Calculated properties

According to r2SCAN meta-GGA, a CaAuAl$_{2}$(001) slab (#63) (slab thickness = 14.0 Å) has a γ$_{surf}$ of 1.4 J m⁻².

According to MACE-MPA-0 (machine-learned potential), a LaAgInGa(110) slab (#216) (slab thickness = 12.6 Å) has a γ$_{surf}$ of 0.7 J m⁻².

According to DFT (PBEsol), an Au$_{2}$CuIn(100) slab (#139) (slab thickness = 6.3 Å) has a γ$_{surf}$ of 1.0 J m⁻².

At the DFT (PBEsol) level, a Ta$_{2}$CoSi$_{2}$(100) slab (#12) (slab thickness = 16.8 Å) shows a γ$_{surf}$ of 2.8 J m⁻².

At the DFT (PBEsol) level, a Ni$_{2}$MnGa(100) slab (#139) (slab thickness = 3.7 Å) shows a γ$_{surf}$ of 2.0 J m⁻².

At the r2SCAN meta-GGA level, an InAl$_{2}$Sb$_{3}$(100) slab (#5) (slab thickness = 20.0 Å) shows a γ$_{surf}$ of 0.6 J m⁻².

According to r2SCAN meta-GGA, an ordered IrIn$_{0.5}$Ga$_{0.5}$(110) slab (#123) (slab thickness = 8.4 Å) has a γ$_{surf}$ of 1.7 J m⁻².

According to r2SCAN meta-GGA, the (100) facet of Z phase (TaCrN) (slab thickness = 4.5 Å) (remark: doubtful: it includes the strain energy of another functional's geometry) has a γ$_{surf}$ of 3.0 J m⁻².